Within DFT (r2SCAN), a tetragonal NbW2GeSi5(110) slab (space group I4mm, no. 107) is found to have a γ_surf of 2.2 J m⁻².
The (107) surface of Cu2In9O2N6 (space group I-4m2) was studied in DFT (r2SCAN), where its γ_surf equals 1.0 J m⁻².
an orthorhombic BaCdO2(001) slab (space group Pnma, no. 62) was studied in DFT (r2SCAN), where its γ_surf equals 0.9 J m⁻².
a trigonal Sc5O4(01-13) slab (space group P-3m1, no. 164) was studied in DFT (r2SCAN), where its γ_surf equals 1.1 J m⁻².